Ag2CsCl3 (space group Immm) | r2SCAN+rVV10 | electrons per atom (filled shells, Cs 5p): 6.0 | band centre from the valence band top (filled shells, Cs 5p): -7.72 eV | electrons per atom (filled shells, Ag 4d): 9.9 | band centre from the valence band top (filled shells, Ag 4d): -2.31 eV | electrons per atom (filled shells, Cl 3p): 5.7 | band centre from the valence band top (filled shells, Cl 3p): -3.11 eV
C15H15NO4S (space group P-1) | r2SCAN+rVV10 | electrons per atom (filled shells, N 2p): 3.8 | band centre from the valence band top (filled shells, N 2p): -5.65 eV | electrons per atom (filled shells, S 3p): 1.5 | band centre from the valence band top (filled shells, S 3p): -7.62 eV
hexagonal MnAs | r2SCAN | electrons per atom (filled shells, Mn 3d): 5.5 | band centre from the Fermi level (filled shells, Mn 3d): -3.46 eV | electrons per atom (filled shells, As 4s): 1.8 | band centre from the Fermi level (filled shells, As 4s): -11.51 eV | electrons per atom (filled shells, As 4p): 4.0 | band centre from the Fermi level (filled shells, As 4p): -3.66 eV
Au4Ag3Cu2 (space group C2/m) | r2SCAN | electrons per atom (filled shells, Cu 3d): 9.8 | band centre from the Fermi level (filled shells, Cu 3d): -2.35 eV | electrons per atom (filled shells, Ag 4d): 9.9 | band centre from the Fermi level (filled shells, Ag 4d): -4.78 eV | electrons per atom (filled shells, Au 5d): 9.8 | band centre from the Fermi level (filled shells, Au 5d): -4.52 eV